First-principles data

rev-vdW-DF2 gives MoN6Nb5 (space group Amm2, orthorhombic) (+2% uniaxial strain along [010], other dimensions held) an electronic density of states near the Fermi level (within about 0.4 eV) of 0.240 states/eV per atom.
WC gives TaNbCo4 (space group P-6m2) (no spin) an electronic density of states near the Fermi level (within about 0.4 eV) of 1.438 states/eV per atom.
r²SCAN gives Al6Co2RhRu3 (space group Cmmm, orthorhombic) an electronic density of states near the Fermi level (within about 0.4 eV) of 0.506 states/eV per atom.
PBE gives Cr5B3 (space group I4/mcm) (-3.6% uniaxial strain along [001], other dimensions held) an electronic density of states near the Fermi level (within about 0.4 eV) of 0.744 states/eV per atom, an elastic strain energy of 20.74 meV atom⁻¹ and a σ_uniaxial (tensile > 0) of -20.92 GPa.
PBEsol+D3(BJ) predicts that rhombohedral Sb (space group R-3m) (remark: doubtful) has an electronic density of states near the Fermi level (within about 0.4 eV) of 0.226 states/eV per atom and a relative energy E_rel (reference: Pm-3m structure) of -34.10 meV atom⁻¹.
PBEsol predicts that Al4CHf8N3 (space group P-3m1, trigonal) has an electronic density of states near the Fermi level (within about 0.4 eV) of 0.335 states/eV per atom.
r²SCAN gives N6Nb2Ti3W (space group Cmmm, orthorhombic) an electronic density of states near the Fermi level (within about 0.4 eV) of 0.476 states/eV per atom.
WC gives Ti7SiC8 (space group P3m1) an electronic density of states near the Fermi level (within about 0.4 eV) of 0.503 states/eV per atom.
PBEsol gives Co3FeS8 (space group R-3, rhombohedral) an electronic density of states near the Fermi level (within about 0.4 eV) of 0.525 states/eV per atom, a spin polarisation near the Fermi level of 35.08 % and a largest single-site spin moment (m_max) of 0.655 μ_B.
PBEsol gives NbNi9Zn2 (space group P4/mmm, tetragonal) (remark: doubtful) an electronic density of states near the Fermi level (within about 0.4 eV) of 0.831 states/eV per atom and a spin polarisation near the Fermi level of -33.53 %.
MS2 predicts that Ge5Li2 (space group P4/mbm, tetragonal) (remark: doubtful: the k-mesh, or the interpolation on it, may be too coarse) has an electronic density of states near the Fermi level (within about 0.4 eV) of 0.281 states/eV per atom.
PBE gives AgAs2CuMn2 (space group Pm, monoclinic) (+0.75% uniaxial strain along [100]) an electronic density of states near the Fermi level (within about 0.4 eV) of 0.454 states/eV per atom, a largest single-site spin moment (m_max) of 3.434 μ_B, an elastic strain energy of 0.116 meV atom⁻¹ and a σ_uniaxial (tensile > 0) of 0.540 GPa.
PBE predicts that HfNbTi2O8 (space group Pmmm) (+2% biaxial strain in the (100) plane) (remark: doubtful) has an electronic density of states near the Fermi level (within about 0.4 eV) of 0.309 states/eV per atom and a spin polarisation near the Fermi level of 18.81 %.
PBEsol gives C14 Os2Zr an electronic density of states near the Fermi level (within about 0.4 eV) of 0.892 states/eV per atom.
r²SCAN gives Ga2NI (space group P3m1) an electronic density of states near the Fermi level (within about 0.4 eV) of 0.279 states/eV per atom.
PBEsol predicts that Hf3ScSi8Ti4 (space group Pm, monoclinic) (+2.4% biaxial strain in the (001) plane, other dimensions held) has an electronic density of states near the Fermi level (within about 0.4 eV) of 0.431 states/eV per atom, an elastic strain energy of 18.99 meV atom⁻¹ and a mean in-plane normal stress in the tension-positive convention of 7.610 GPa.
LDA predicts that NbO8Ru3 (space group Cmmm, orthorhombic) (-1.5% uniaxial strain along [100]) has an electronic density of states near the Fermi level (within about 0.4 eV) of 0.570 states/eV per atom.
r2SCAN+rVV10 predicts that C5GeSn6 (space group P3m1, trigonal) (remark: doubtful) has an electronic density of states near the Fermi level (within about 0.4 eV) of 0.171 states/eV per atom.
LDA gives SnSe2 (tin diselenide) (space group Fd-3m, cubic) (on the lattice of SnS2) an electronic density of states near the Fermi level (within about 0.4 eV) of 0.315 states/eV per atom.
revPBE gives CoNi3Si8 (space group Pmmm, orthorhombic) (remark: doubtful) an electronic density of states near the Fermi level (within about 0.4 eV) of 0.176 states/eV per atom.
PBE predicts that Cr6PSb5 (space group R32, rhombohedral) has an electronic density of states near the Fermi level (within about 0.4 eV) of 0.627 states/eV per atom, a spin polarisation near the Fermi level of 16.70 % and a largest single-site spin moment (m_max) of 2.380 μ_B.
optB88-vdW gives HfZr2TiN4 (space group Fmmm) an electronic density of states near the Fermi level (within about 0.4 eV) of 0.367 states/eV per atom.
PBEsol gives AlI3P3Pt4Tl (space group P3m1, trigonal) (-3% uniaxial strain along [0001]) an electronic density of states near the Fermi level (within about 0.4 eV) of 0.414 states/eV per atom, an elastic strain energy of 2.127 meV atom⁻¹ and a σ_uniaxial (tensile > 0) of -1.182 GPa.
PBEsol predicts that CGe5Si6 (space group P3m1, trigonal) (-3% biaxial strain in the (0001) plane) has an electronic density of states near the Fermi level (within about 0.4 eV) of 0.114 states/eV per atom and a mean in-plane normal stress in the tension-positive convention of -6.137 GPa.